{"formula": "monoclinic Al8Pd2Sr", "sg": "C2/m", "xc": "DFT (r2SCAN)", "mean Bader basin volume V_Bader of Sr [Å^3]": 18.4, "mean Bader basin volume V_Bader of Pd [Å^3]": 32.5, "mean Bader basin volume V_Bader of Al [Å^3]": 14.5}
{"formula": "monoclinic AuBr5Tl2", "sg": "C2/m", "xc": "r2SCAN+rVV10", "mean Bader basin volume V_Bader of Tl [Å^3]": 30.4, "mean Bader basin volume V_Bader of Au [Å^3]": 22.8, "mean Bader basin volume V_Bader of Br [Å^3]": 33.1}
{"formula": "tetragonal Ba4In3Zn", "sg": "P4/mmm", "xc": "DFT (r2SCAN)", "mean Bader basin volume V_Bader of Ba [Å^3]": 31.4, "mean Bader basin volume V_Bader of Zn [Å^3]": 38.6, "mean Bader basin volume V_Bader of In [Å^3]": 45.6}
{"formula": "monoclinic ErKO12P4", "sg": "P21", "xc": "DFT (r2SCAN)", "mean Bader basin volume V_Bader of K [Å^3]": 19.6, "mean Bader basin volume V_Bader of Er [Å^3]": 12.3, "mean Bader basin volume V_Bader of P [Å^3]": 2.9, "mean Bader basin volume V_Bader of O [Å^3]": 15.7}
{"formula": "B20 RuGe", "sg": "P213", "xc": "DFT (r2SCAN)", "mean Bader basin volume V_Bader of Ru [Å^3]": 15.5, "mean Bader basin volume V_Bader of Ge [Å^3]": 13.1}
{"formula": "Mg2Ir12Si7", "sg": "P-6", "xc": "DFT (r2SCAN)", "mean Bader basin volume V_Bader of Mg [Å^3]": 6.0, "mean Bader basin volume V_Bader of Ir [Å^3]": 19.7, "mean Bader basin volume V_Bader of Si [Å^3]": 8.3}
{"formula": "orthorhombic Cu2Ni2Zn3", "sg": "Cmmm", "xc": "DFT (r2SCAN)", "mean Bader basin volume V_Bader of Ni [Å^3]": 12.1, "mean Bader basin volume V_Bader of Cu [Å^3]": 12.5, "mean Bader basin volume V_Bader of Zn [Å^3]": 11.6}
{"formula": "triclinic C26H28Cl2CuN4Se4", "sg": "P-1", "xc": "r2SCAN+rVV10", "mean Bader basin volume V_Bader of N [Å^3]": 13.7, "mean Bader basin volume V_Bader of H [Å^3]": 6.4, "mean Bader basin volume V_Bader of Cu [Å^3]": 11.8, "mean Bader basin volume V_Bader of C [Å^3]": 10.1, "mean Bader basin volume V_Bader of Se [Å^3]": 30.1, "mean Bader basin volume V_Bader of Cl [Å^3]": 34.1}
{"formula": "Rb2Li2PaS4", "sg": "C2/m", "xc": "r2SCAN+rVV10", "mean Bader basin volume V_Bader of Rb [Å^3]": 28.0, "mean Bader basin volume V_Bader of Li [Å^3]": 3.5, "mean Bader basin volume V_Bader of Pa [Å^3]": 20.3, "mean Bader basin volume V_Bader of S [Å^3]": 34.6}
{"formula": "monoclinic Au2Ga3Sr", "sg": "C2/m", "xc": "DFT (r2SCAN)", "mean Bader basin volume V_Bader of Sr [Å^3]": 19.4, "mean Bader basin volume V_Bader of Au [Å^3]": 27.1, "mean Bader basin volume V_Bader of Ga [Å^3]": 18.3}
{"formula": "monoclinic FeIr2O12Sr6", "sg": "C2/m", "xc": "r2SCAN+U", "mean Bader basin volume V_Bader of Sr [Å^3]": 16.4, "mean Bader basin volume V_Bader of Fe [Å^3]": 7.2, "mean Bader basin volume V_Bader of Ir [Å^3]": 11.1, "mean Bader basin volume V_Bader of O [Å^3]": 13.5}
{"formula": "Rb2Li2HfSe4", "sg": "C2/m", "xc": "r2SCAN+rVV10", "mean Bader basin volume V_Bader of Rb [Å^3]": 27.6, "mean Bader basin volume V_Bader of Li [Å^3]": 3.5, "mean Bader basin volume V_Bader of Hf [Å^3]": 13.7, "mean Bader basin volume V_Bader of Se [Å^3]": 37.5}
{"formula": "CrPSe", "sg": "P213", "xc": "DFT (r2SCAN)", "mean Bader basin volume V_Bader of Cr [Å^3]": 10.9, "mean Bader basin volume V_Bader of P [Å^3]": 20.1, "mean Bader basin volume V_Bader of Se [Å^3]": 22.6}
{"formula": "orthorhombic Al5Pt3Y2", "sg": "Cmc21", "xc": "DFT (r2SCAN)", "mean Bader basin volume V_Bader of Y [Å^3]": 14.8, "mean Bader basin volume V_Bader of Pt [Å^3]": 34.6, "mean Bader basin volume V_Bader of Al [Å^3]": 9.4}
{"formula": "orthorhombic Ba2F2Se3V", "sg": "Pnma", "xc": "DFT (r2SCAN)", "mean Bader basin volume V_Bader of Ba [Å^3]": 25.0, "mean Bader basin volume V_Bader of V [Å^3]": 11.8, "mean Bader basin volume V_Bader of Se [Å^3]": 35.7, "mean Bader basin volume V_Bader of F [Å^3]": 14.9}
{"formula": "Y2Ru3Ga5", "sg": "Ibam", "xc": "DFT (r2SCAN)", "mean Bader basin volume V_Bader of Y [Å^3]": 15.4, "mean Bader basin volume V_Bader of Ru [Å^3]": 21.0, "mean Bader basin volume V_Bader of Ga [Å^3]": 16.7}
{"formula": "monoclinic Ca4InIr", "sg": "C2/c", "xc": "DFT (r2SCAN)", "mean Bader basin volume V_Bader of Ca [Å^3]": 17.8, "mean Bader basin volume V_Bader of Ir [Å^3]": 38.1, "mean Bader basin volume V_Bader of In [Å^3]": 67.6}
{"formula": "Y3CoAu", "sg": "C2/m", "xc": "DFT (r2SCAN)", "mean Bader basin volume V_Bader of Y [Å^3]": 19.2, "mean Bader basin volume V_Bader of Co [Å^3]": 28.4, "mean Bader basin volume V_Bader of Au [Å^3]": 35.1}
{"formula": "rhombohedral K4PaPu3Te8", "sg": "R-3m", "xc": "r2SCAN+rVV10", "mean Bader basin volume V_Bader of K [Å^3]": 22.4, "mean Bader basin volume V_Bader of Pa [Å^3]": 23.8, "mean Bader basin volume V_Bader of Pu [Å^3]": 24.1, "mean Bader basin volume V_Bader of Te [Å^3]": 50.2}
{"formula": "monoclinic MnMo3V6", "sg": "P21/m", "xc": "DFT (r2SCAN)", "mean Bader basin volume V_Bader of V [Å^3]": 11.5, "mean Bader basin volume V_Bader of Mo [Å^3]": 18.1, "mean Bader basin volume V_Bader of Mn [Å^3]": 15.1}
{"formula": "SrS2", "sg": "I4/mcm", "xc": "DFT (r2SCAN)", "mean Bader basin volume V_Bader of Sr [Å^3]": 18.5, "mean Bader basin volume V_Bader of S [Å^3]": 26.8}
{"formula": "orthorhombic Au3Pd4Y", "sg": "Pmma", "xc": "DFT (r2SCAN)", "mean Bader basin volume V_Bader of Y [Å^3]": 13.3, "mean Bader basin volume V_Bader of Pd [Å^3]": 16.8, "mean Bader basin volume V_Bader of Au [Å^3]": 18.8}
{"formula": "trigonal F6GaLiPd", "sg": "P-31c", "xc": "DFT (r2SCAN)", "mean Bader basin volume V_Bader of Li [Å^3]": 2.8, "mean Bader basin volume V_Bader of Pd [Å^3]": 14.8, "mean Bader basin volume V_Bader of Ga [Å^3]": 6.4, "mean Bader basin volume V_Bader of F [Å^3]": 13.0}
{"formula": "Rb3Na2IrO6", "sg": "C2/m", "xc": "DFT (r2SCAN)", "mean Bader basin volume V_Bader of Rb [Å^3]": 22.3, "mean Bader basin volume V_Bader of Na [Å^3]": 8.7, "mean Bader basin volume V_Bader of Ir [Å^3]": 10.5, "mean Bader basin volume V_Bader of O [Å^3]": 15.4}
{"formula": "tetragonal Fe2P2Sc", "sg": "I4/mmm", "xc": "DFT (r2SCAN)", "mean Bader basin volume V_Bader of Sc [Å^3]": 10.3, "mean Bader basin volume V_Bader of Fe [Å^3]": 10.9, "mean Bader basin volume V_Bader of P [Å^3]": 15.4}
{"formula": "Y6AlS5", "sg": "C2/m", "xc": "DFT (r2SCAN)", "mean Bader basin volume V_Bader of Y [Å^3]": 15.9, "mean Bader basin volume V_Bader of Al [Å^3]": 32.6, "mean Bader basin volume V_Bader of S [Å^3]": 27.7}
{"formula": "γ-F6H8N2Si", "xc": "r2SCAN+rVV10", "mean Bader basin volume V_Bader of N [Å^3]": 13.1, "mean Bader basin volume V_Bader of H [Å^3]": 2.4, "mean Bader basin volume V_Bader of Si [Å^3]": 2.3, "mean Bader basin volume V_Bader of F [Å^3]": 13.7}
{"formula": "Ti2FeIr9", "sg": "P4/mmm", "xc": "DFT (r2SCAN)", "mean Bader basin volume V_Bader of Ti [Å^3]": 8.2, "mean Bader basin volume V_Bader of Fe [Å^3]": 9.1, "mean Bader basin volume V_Bader of Ir [Å^3]": 16.0}
{"formula": "monoclinic Br2Cl3Cs5", "sg": "C2/m", "xc": "r2SCAN+rVV10", "mean Bader basin volume V_Bader of Cs [Å^3]": 40.1, "mean Bader basin volume V_Bader of Br [Å^3]": 48.6, "mean Bader basin volume V_Bader of Cl [Å^3]": 39.2}
{"formula": "hexagonal Gd2Ge3Zn6", "sg": "P-62m", "xc": "DFT (r2SCAN)", "mean Bader basin volume V_Bader of Gd [Å^3]": 18.5, "mean Bader basin volume V_Bader of Zn [Å^3]": 15.6, "mean Bader basin volume V_Bader of Ge [Å^3]": 22.4}
{"formula": "marcasite-type CoSb2", "xc": "DFT (r2SCAN)", "mean Bader basin volume V_Bader of Co [Å^3]": 13.3, "mean Bader basin volume V_Bader of Sb [Å^3]": 23.5}
{"formula": "hexagonal NiSn2Y6", "sg": "P-62m", "xc": "DFT (r2SCAN)", "mean Bader basin volume V_Bader of Y [Å^3]": 20.6, "mean Bader basin volume V_Bader of Ni [Å^3]": 35.9, "mean Bader basin volume V_Bader of Sn [Å^3]": 43.5}